Calculated properties

Sc2RuNi (P4/mmm) was studied in AM05, where its lowest optical phonon at the zone centre (negative if imaginary) equals 144.7 cm⁻¹.
Within DFT-PBEsol, NaAlTe2 (I-42d) (on the lattice of AgAlTe2) is found to have a lowest optical phonon at the zone centre (negative if imaginary) of -36.69 cm⁻¹.